DFT results

cubic CuPd3 (Pm-3m) by rev-vdW-DF2 → density of electronic states g(E) within roughly 0.2 eV on either side of the Fermi level 1.035 states/eV per atom
orthorhombic HgSeSn (Cmme) by rVV10 → density of electronic states g(E) within roughly 0.2 eV on either side of the Fermi level 0.119 states/eV per atom, G_Hill 11.47 GPa, isotropic Young's modulus in the Voigt–Reuss–Hill (VRH) scheme 30.63 GPa, Hill-averaged Poisson ratio 0.336, polycrystalline longitudinal sound velocity 2.450 km/s, polycrystalline transverse sound velocity 1.219 km/s
tetragonal AgAu5 (P4/mmm) by r²SCAN → density of electronic states g(E) within roughly 0.2 eV on either side of the Fermi level 0.281 states/eV per atom, intraband plasma frequency ωp (isotropic average) 8.778 eV, in-plane Drude plasma frequency 9.100 eV, c-axis Drude plasma frequency 8.095 eV, bulk resistivity × MFP, directional mean 8.934 10⁻¹⁶ Ω m², product of resistivity and electron mean free path in the ab plane 8.302 10⁻¹⁶ Ω m²
monoclinic AlGa3N3Sb (Cm), +1.2% (001) biaxial strain by r²SCAN → density of electronic states g(E) within roughly 0.2 eV on either side of the Fermi level 0.020 states/eV per atom, E_strain 2.233 meV/atom, mean in-plane stress σ∥ (positive = tensile) 2.032 GPa
orthorhombic AgNb4Pd (Cmmm), same cell size and shape as Zr4PdAg by PBEsol → density of electronic states g(E) within roughly 0.2 eV on either side of the Fermi level 1.859 states/eV per atom
InGa3AsSb3 (R3m), -4.5% biaxial strain in the (0001) plane, other dimensions held by PBEsol → density of electronic states g(E) within roughly 0.2 eV on either side of the Fermi level 0.092 states/eV per atom, E_strain 49.44 meV/atom, mean in-plane stress σ∥ (positive = tensile) -6.800 GPa
orthorhombic Ag2CdPbS2Se2 (Fmm2), +1.2% shear deformation between [100] and [010] by MS2 → density of electronic states g(E) within roughly 0.2 eV on either side of the Fermi level 0.089 states/eV per atom
tetragonal MoPdTa2 (P4/mmm) by vdW-DF2 → density of electronic states g(E) within roughly 0.2 eV on either side of the Fermi level 0.908 states/eV per atom, mean Fermi speed 3.956 10⁵ m/s
tetragonal NiSiSn2Sr (I4mm) by r2SCAN+rVV10 → density of electronic states g(E) within roughly 0.2 eV on either side of the Fermi level 0.293 states/eV per atom
β-tungsten monoboride (Cmcm), uniaxial [010] strain of +2.4%, laterally clamped by r2SCAN-L → density of electronic states g(E) within roughly 0.2 eV on either side of the Fermi level 0.424 states/eV per atom, mean Fermi speed 6.373 10⁵ m/s, E_strain 8.433 meV/atom, σ_uniaxial (tensile > 0) 11.10 GPa
hexagonal AuNd2Si2Zn (P-6m2), at p = 4 GPa by PBEsol (remark: doubtful: the average over energy may be far from the value at the Fermi level itself, and can even change the other way) → density of electronic states g(E) within roughly 0.2 eV on either side of the Fermi level 2.769 states/eV per atom
orthorhombic Ge3SiVW (Amm2) by PBEsol+SOC → density of electronic states g(E) within roughly 0.2 eV on either side of the Fermi level 0.365 states/eV per atom
RhGa3 (Pm-3m) by PBEsol → density of electronic states g(E) within roughly 0.2 eV on either side of the Fermi level 0.565 states/eV per atom
AgCuHgPbTe4 (I-4), on the lattice of AgCuHgGeTe4 by PBEsol → density of electronic states g(E) within roughly 0.2 eV on either side of the Fermi level 0.223 states/eV per atom
tetragonal Pt4ScY3 (P4/mmm) by r2SCAN+SOC (remark: doubtful) → density of electronic states g(E) within roughly 0.2 eV on either side of the Fermi level 0.470 states/eV per atom
orthorhombic Hf4NO (Cmmm), same cell size and shape as Hf4CN by LDA (VWN) → density of electronic states g(E) within roughly 0.2 eV on either side of the Fermi level 0.415 states/eV per atom
Zr3TiP2Te4 (Pm) by rev-vdW-DF2 → density of electronic states g(E) within roughly 0.2 eV on either side of the Fermi level 0.437 states/eV per atom
trigonal NbVW (P3m1) by r²SCAN → density of electronic states g(E) within roughly 0.2 eV on either side of the Fermi level 1.107 states/eV per atom, mean Fermi speed 3.867 10⁵ m/s, intraband plasma frequency ωp (isotropic average) 6.654 eV, in-plane Drude plasma frequency 6.623 eV, c-axis Drude plasma frequency 6.715 eV, bulk resistivity × MFP, directional mean 5.909 10⁻¹⁶ Ω m²
rhombohedral CGe9 (R3m), same cell size and shape as Si9C by PBEsol → density of electronic states g(E) within roughly 0.2 eV on either side of the Fermi level 0.089 states/eV per atom
SrPdAuSi2 (I-4m2) by vdW-DF2 → density of electronic states g(E) within roughly 0.2 eV on either side of the Fermi level 0.469 states/eV per atom, G_Hill 26.75 GPa, isotropic Young's modulus in the Voigt–Reuss–Hill (VRH) scheme 71.04 GPa, second-order elastic constant C11 105.2 GPa, second-order elastic constant C12 34.43 GPa, second-order elastic constant C13 57.95 GPa
tetragonal Ag4CoNi (P4/mmm), same cell size and shape as CoNiCu4 by TM → density of electronic states g(E) within roughly 0.2 eV on either side of the Fermi level 0.461 states/eV per atom, DOS spin polarization near EF -31.38 %, largest local magnetic moment (spin contribution) 1.510 μ_B
MgCuPtAl (F-43m) by HSE06 → density of electronic states g(E) within roughly 0.2 eV on either side of the Fermi level 0.242 states/eV per atom, mean Fermi speed 12.76 10⁵ m/s
tetragonal SiSnTi2 (I-4m2) by LDA → density of electronic states g(E) within roughly 0.2 eV on either side of the Fermi level 0.750 states/eV per atom, mean Fermi speed 3.193 10⁵ m/s
tetragonal Al2Cu4ScTi (P4/mmm) by optB88-vdW → density of electronic states g(E) within roughly 0.2 eV on either side of the Fermi level 0.310 states/eV per atom